Computed values

r2SCAN+D3(BJ) predicts that orthorhombic PbZn2O3 in Immm (under 2.5 GPa) has a hole effective mass mh* harmonically averaged over directions of 0.844 m0.